First-principles data

formula  symmetry  system  theory  ε_s
YLuSi₂O₇  C2  -  DFT-PBEsol  9.0
HfGeO₄  Cmmm  biaxially strained by +1% in the (001) plane  DFT (LDA)  20.0